When monoclinic BeP2 (beryllium diphosphide) in #15 is calculated with r2SCAN+rVV10, the net magnetization is 0.0 μB/atom.